DFT results

tetragonal NbCo2Ni (space group P4/mmm, No. 123) was studied in DFT-PBEsol, where its near-Fermi-level density of states (DOS, window half-width ≈ 0.4 eV) equals 0.722 states/eV per atom, its maximum site-projected spin moment equals 0.421 μB, its modulus of rigidity (Hill average) equals 130.7 GPa, its Young's modulus (Voigt–Reuss–Hill average) equals 333.7 GPa, its elastic stiffness c11 equals 382.8 GPa and its elastic stiffness c12 equals 170.5 GPa.
The neutral V_{Zr} defect in trigonal ZrWC (space group P3m1, No. 156) (27-atom cell) was studied in DFT-PBEsol, where its near-Fermi-level density of states (DOS, window half-width ≈ 0.4 eV) equals 0.552 states/eV per atom.
A neutral Li interstitial in TaWMo2Se8 (space group P3m1) (36-atom cell) was studied in PBE+D3(BJ), where its near-Fermi-level density of states (DOS, window half-width ≈ 0.4 eV) equals 0.321 states/eV per atom.
the D019 MoCo3(10-10) surface (4.4 Å film) was studied in DFT-PBE, where its net spin moment equals 0.6 μ_B/atom.
Within DFT-r2SCAN, the neutral V_{Lu} defect in rhombohedral LuScNi2Sb2 (space group R3m, No. 160) (24-atom cell) is found to have an avg. 1NN radial relaxation around the defect (+ outward, − inward) of -0.018 Å and a maximum atomic displacement in the host lattice of 0.065 Å.
Within DFT-PBEsol, the (10-10) facet of rhombohedral magnesium germanium nitride (MgGeN2) (space group R-3m, No. 166) (4.3 Å film) is found to have an average nearest-neighbor distance of 1.991 Å, a height difference between the highest and lowest nuclei in the film of 3.949 Å and a closest atom–atom distance of 1.866 Å.
The (1 1 0) facet of cubic lithium aluminium hydride (LiAlH4) (space group P-43m, No. 215) (5.7 Å film) was studied in DFT-HSE06, where its ionisation energy equals 7.9 eV.
Within DFT-PBE, PbSi2Ge3 (space group Cm) is found to have a heat of formation of 0.2 eV per atom.